Simulation summary

| compound | symmetry | system | method | remark | electron affinity (EA) [eV] |
|---|---|---|---|---|---|
| Cd3S2Se | P63mc | (10-10)-oriented surface, thickness t = 7.3 Å | DFT (r2SCAN) | - | 4.19 |
| hexagonal VCsCl3 | - | (11-20)-oriented surface, thickness t = 14.4 Å | mBEEF | not the ground state | 2.48 |
| cadmium oxide CdO | I4/m | (100)-oriented surface, thickness t = 9.0 Å | DFT (r2SCAN) | - | 4.58 |
| Mg2Ga2S2Se3 | - | sheet | DFT (PBEsol) | - | 4.02 |
| HgK2GeSe4 | I-42m | (100)-oriented surface, thickness t = 11.9 Å | hybrid DFT (HSE06) | - | 3.44 |
| TiCs2ClBr5 | I4mm | (100)-oriented surface, thickness t = 3.7 Å | HISS+SOC | - | 3.92 |
| ruthenium osmium telluride RuOsTe4 | P2/m | (110)-oriented surface, thickness t = 9.6 Å | HISS+SOC | - | 3.93 |
| potassium lithium tin telluride K2Li2SnTe4 | Fmm2 | (110)-oriented surface, thickness t = 13.0 Å | DFT (PBEsol) | - | 4.14 |
| SiSn | Pmna | (100) surface, 6.3 Å film, hydrogen-capped | HSEsol+SOC | doubtful: this k-mesh is coarse for a metal | 3.42 |
| CuCeOS | P4/nmm | (100)-oriented surface, thickness t = 3.8 Å | DFT (PBEsol) | - | 3.63 |
| magnesium nickel oxide MgNiO3 | Pnma | (100)-oriented surface, thickness t = 10.2 Å | DFT (r2SCAN) | - | 6.41 |
| cadmium mercury telluride Cd2HgTe3 | Imm2 | (010)-oriented surface, thickness t = 6.9 Å | DFT (PBEsol) | - | 3.84 |
| Al2InNAs2 | - | slab model of the (11-20) surface, ~8 Å thick, indexed on the ordered crystal's axes | DFT (r2SCAN) | - | 4.31 |
| Ca2PN3 | Cmce | (001) surface, 5.6 Å film | AM05 | - | 1.23 |
| beryllium zinc sulfide BeZnS2 | Cm | (010)-oriented surface, thickness t = 9.0 Å | DFT (r2SCAN) | - | 3.26 |
| cesium bromide CsBr2 | I4/mmm | (100)-oriented surface, thickness t = 12.2 Å | DFT (PBEsol) | - | 3.85 |